- monoclinic ScTi₄N₄ (No. 15): r²SCAN net magnetization 0.00 μB/atom
- orthorhombic K₇Cu₅Au₂₄ (010) (No. 71): r²SCAN work function φ 1.43 eV